Compound  Symmetry  Case  Functional  Remark  Result
ZB Al0.67Sc0.33N:Mg (Mg on 12.5% of cation sites, compensating V_N on 4.17% of N sites)  -  stress-free, one quasi-random Al26Sc16Mg6N46 cell  HSE06 on r2SCAN+rVV10 geometries  not checked against measurements  energy referenced to the wurtzite polymorph 130.9 meV per formula unit
TaN  P-62m  Cl bound to the N vacancy, Cl next to 5 Ta and 4 N  r2SCAN  -  shortest chlorine-tantalum distance 2.23 angstrom; shortest chlorine-nitrogen distance 2.78 angstrom; distance from Cl to the nearest ideal N lattice site (vacant) 0.13 angstrom
reaction 4 RuAl(s) + [Al(N(CH3)2)3]2(g) → 6 AlN(s) + 4 Ru(s) + 3 C(s) + 9 CH4(g)  -  -  optB88-vdW//rev-vdW-DF2  this method missed its lab check, putting depositions too far uphill  ΔEel for the reaction -14.43 eV; reaction free energy ΔG(T = 200 °C, pi = 1 bar for each gas) -19.76 eV; reaction free energy ΔG(T = 300 °C, pi = 1 bar for each gas) -20.70 eV; reaction free energy ΔG(T = 400 °C, pi = 1 bar for each gas) -21.62 eV
amorphous phase of InGaZnO4 (270 K/ps quench)  -  In atom (with a share of the trapped electrons; neighbours O at 2.14, 2.28, 2.29, 2.37 and 2.50 Å; nearest metal Zn at 2.75 Å; 2.65 Å from the defect) at interstitial H (charge -1; as a hydroxyl; nearest metals Zn at 2.4 Å, Ga at 2.4 Å, Ga at 2.5 Å, In at 2.7 Å and Zn at 2.7 Å)  LAK ΔSCF on r2SCAN geometries  not checked against measurements; a learned potential made the glass; the structure isn't a minimum in HSE06; it may ionize in a larger cell; metals trap two of the electrons, and in HSE06 such forms are almost never as stable as charge +1; without the cell's charged background, about 0.2 eV higher per unit of positive charge  ΔBE(In 3d) relative to the In mean in the defect-free film -0.85 eV
SiBr2I2(ads) → SiBrI2(ads) + Br(ads) on Si-terminated TaSi2(10-12)  -  -  r2SCAN+rVV10//rev-vdW-DF2  not checked against measurements  reaction energy at infinite separation of the adsorbed species -1.55 eV
Se adsorbed on free-standing single-layer 2H-WS2  -  -  r2SCAN+rVV10  such values missed their lab check  (0/−) thermodynamic transition level above the valence band edge 2.37 eV; (0/−) thermodynamic transition level below the conduction band edge -0.40 eV; (0/-1) charge transition level relative to the vacuum level -3.58 eV
gas-phase dissociative electron attachment e⁻ + GeMe3(vinyl) → GeMe3 + C2H3⁻  -  -  r2SCAN-D4//ωB97X-D3(BJ)  not checked against measurements  thermochemical threshold Eth(0 K) 3.03 eV
a free-standing (111) film of 3 cation layers cut from polar orthorhombic (Pca21) Hf0.5Zr0.5O2  -  polar axis c, Hf and Zr in alternate planes, with 4 H2O taken up on each face and 1 × (H⁺ taken off on the positive face and H⁺ added on the negative face) per 45 Å² cell  r2SCAN+rVV10  not checked against measurements  ⟨q_Bader⟩ of cations in cation layer 1 (numbered from the surface that P points to) 2.67 e; ⟨q_Bader⟩ of cations in cation layer 2 (numbered from the surface that P points to) 2.67 e; ⟨q_Bader⟩ of cations in cation layer 3 (numbered from the surface that P points to) 2.67 e
gaseous AlMe2(NiPr2)⁻  -  doublet, anion of: (diisopropylamido)dimethylaluminium  ωB97X-D3(BJ)  the ion is at best metastable  distance between the central Al atom and a coordinating C atom 2.010 angstrom; aluminum–nitrogen distance 1.865 angstrom; bond angle ∠(C–Al–C) 110 °; narrowest C–Al–N angle 109 °; ∠(C–Al–N)_max 113 °
post-reaction complex for the gas-phase ligand metathesis Pt(CH2CHCH2)2 + Al(CH3)3 → Pt(CH2CHCH2)(CH3) + Al(CH2CHCH2)(CH3)2  -  singlet  ωB97X-D3(BJ)  -  Al–C separation for the bond created by the reaction 2.03 angstrom; MBO of the Al–C bond that forms in the reaction 0.90
wurtzite AlN with Y on 16.7% of the cation sites, with the dopants confined to every second basal plane  -  stress-free, Al40Y8N48 cell  LDA  the same calculation in r2SCAN+rVV10 missed its lab check  thickness-extensional coupling factor squared, k_t² 10.0 %
CHOH* → CH* + OH* on Mo(110)  -  -  rev-vdW-DF2  this method missed its lab check  activation energy from the adsorbed reactant 0.19 eV
an extra Na atom in amorphous Ti42C17N41  -  relaxed from the largest voids, mean over sites  r2SCAN  this method missed its lab check; a learned potential made the glass; single hops understate the barrier to diffusion  single-hop diffusion barrier, easiest hop 1.00 eV; solution energy at the saddle point of the lowest-barrier hop, relative to bulk Na 0.76 eV
bixbyite In2O3  Ia-3  Ni on In's site, charge 0, spin 1/2, on the In site with 6 O at a mean 2.18 Å, about Ci symmetry, nucleus: O with 1 Ni at 1.96 Å and 3 In at 2.19 to 2.25 Å, 1.96 Å from the atom with the most spin, mean of 2 alike  HSE06  -  Np↑ − Np↓ in the atom's PAW sphere -0.035 electrons
gaseous PbI2  -  name: lead diiodide  ωB97X-D3(BJ)  -  distance between the central Pb atom and a coordinating I atom 2.743 angstrom; bond angle ∠(I–Pb–I) 99 °
clean Cu(111)  -  reaction AlMe2(OiPr) → AlMe2* + OiPr* (AlMe2(OiPr) = isopropoxodimethylaluminium), 0.88 nm² cell, gas at 10 Pa  transition-state theory on rev-vdW-DF2//r2SCAN+rVV10  this method missed its lab check on sticking probabilities; with estimated vibrations  decadic logarithm of the rate coefficient in s⁻¹ for reaction out of the adsorbed state at 250 °C 4.6